First-principles data

[rVV10] Nb₂W₂O₁₁ in R-3m, no. 166, ultrathin sheet, 1 monolayer: conduction band minimum below the vacuum level = 6.6 eV
[HISS] (010) CdGa₄Bi₄S surface in R3m, no. 160, t_film = 6.6 Å: conduction band minimum below the vacuum level = 4.0 eV
[hybrid DFT (HSE06)] (100) KNaGdTaO₅ surface in P4/nmm, no. 129, t_film = 11.3 Å: conduction band minimum below the vacuum level = 0.9 eV
[DFT (PBEsol)] B₂S₂O₉, ultrathin sheet: conduction band minimum below the vacuum level = 2.5 eV
[vdW-DF-C09] (010) Cs₂CaClI₃ surface in Immm, no. 71, t_film = 9.1 Å: conduction band minimum below the vacuum level = 1.4 eV
[hybrid DFT (HSE06)] InAl4P4As in Imm2, (100) surface, 7.9 Å film: conduction band minimum below the vacuum level = 4.0 eV
[vdW-DF3-opt2] (11-20) delafossite ScCuO₂ surface in R-3m, no. 166, t_film = 8.0 Å: conduction band minimum below the vacuum level = 2.4 eV
[DFT (PBEsol)] (100) MgCdSSe surface in Pmn2₁, no. 31, t_film = 6.2 Å: conduction band minimum below the vacuum level = 3.7 eV
[DFT (r2SCAN)] MoO₂Cl₂, ultrathin sheet: conduction band minimum below the vacuum level = 5.9 eV
[TASK] (010) Pb₃S₂Se surface in P2₁/m, no. 11, t_film = 8.4 Å: conduction band minimum below the vacuum level = 2.3 eV
[DFT-LDA] Cs2HOCl, (010) film, about 9 Å thick (on the ordered crystal's own axes), with K for the outermost Cs: conduction band minimum below the vacuum level = 1.9 eV
[r²SCAN+SOC] (110) ZrNH surface in F-43m, no. 216, t_film = 8.8 Å: conduction band minimum below the vacuum level = 2.8 eV
[r²SCAN+SOC] (110) CuBiSF₂ surface in Cmcm, no. 63, t_film = 11.0 Å: conduction band minimum below the vacuum level = 3.7 eV
[DFT (PBEsol)] (11-20) CrAlF₆ surface in R-3, no. 148, t_film = 9.9 Å: conduction band minimum below the vacuum level = 6.5 eV
[BEEF-vdW] (100) MgZn₂S₂Se surface in Imm2, no. 44, t_film = 9.7 Å: conduction band minimum below the vacuum level = 3.8 eV
[HISS+SOC] (010) Mg₂ZrO₄ surface in C2/m, no. 12, t_film = 6.6 Å: conduction band minimum below the vacuum level = 1.6 eV
[DFT (r2SCAN)] (010) BaLaCuS₃ surface in P2₁/m, no. 11, t_film = 8.1 Å: conduction band minimum below the vacuum level = 2.4 eV
[vdW-DF-cx] IrBiO4 in P21/c, (001) surface, 3.7 Å film: conduction band minimum below the vacuum level = 4.6 eV
[optB88-vdW] Nb₃SBr₇ in P3m1, no. 156, ultrathin sheet, 1 monolayer (remark: doubtful): conduction band minimum below the vacuum level = 5.3 eV
[hybrid DFT (HSE06)] (100) TiCoGe surface in Pnma, no. 62, t_film = 6.1 Å (remark: doubtful): conduction band minimum below the vacuum level = 3.1 eV
[vdW-DF-cx] SrNiF₄, slab cut parallel to the (010) plane, ~7 Å thick, indexed on the ordered crystal's axes, outermost F replaced by Cl: conduction band minimum below the vacuum level = 5.8 eV
[hybrid DFT (HSE06)] (10-10) wurtzite InN surface in P6₃mc, no. 186, t_film = 9.2 Å: conduction band minimum below the vacuum level = 4.7 eV [measured: InN (P63mc): electron affinity 5.8 eV]
[hybrid DFT (HSE06)] (10-10) YSeF surface in P6₃/mmc, no. 194, t_film = 3.5 Å: conduction band minimum below the vacuum level = 3.2 eV
[MS1] (11-20) RbSnInCl₆ surface in P312, no. 149, t_film = 10.6 Å: conduction band minimum below the vacuum level = 3.4 eV
[DFT (PBEsol)] (010) K₂BF₆ surface in Cm, no. 8, t_film = 10.4 Å: conduction band minimum below the vacuum level = 6.8 eV
[N12] (100) Ta₂MoSi₂ surface in P4/mbm, no. 127, t_film = 6.5 Å: conduction band minimum below the vacuum level = 4.2 eV
[HSEsol] Sr2PtNiO6 in R-3, (11-20) surface, 5.6 Å film: conduction band minimum below the vacuum level = 4.9 eV
[LAK] (100) Cs₂Te₃ surface in Immm, no. 71, t_film = 4.4 Å: conduction band minimum below the vacuum level = 2.3 eV
[vdW-DF] Zr₃S₂Se₄ in C2/m, no. 12, ultrathin sheet, 2 layers thick: conduction band minimum below the vacuum level = 5.2 eV
[HSE06@PBE] (110) Ba₂YNbO₆ surface in Fm-3m, no. 225, t_film = 5.9 Å: conduction band minimum below the vacuum level = 2.5 eV
[DFT (PBEsol)] (11-20) HgPbO₃ surface in R-3, no. 148, t_film = 8.7 Å: conduction band minimum below the vacuum level = 6.4 eV
[AM05] (001) TiGeO₄ surface in P2₁/c, no. 14, t_film = 7.4 Å: conduction band minimum below the vacuum level = 4.6 eV